1. diamond cubic Si, platinum–carbon complex (Pt$_\text{Si}$–C$_\text{i}$), charge -1, spin 1/2, about Cs symmetry, nucleus: Si with 4 Si at 2.34 to 2.36 Å, 3.24 Å from the atom with the most spin, mean of 2 alike: PBEsol on HSE06 geometries (remark: another electronic state than HSE06's; the isotropic part lacks core polarization) ²⁹Si isotropic hyperfine coupling constant -0.33 MHz, axial spin-dipolar term b of the ²⁹Si A-tensor (A∥ = a$_{iso}$ + 2b) -0.41 MHz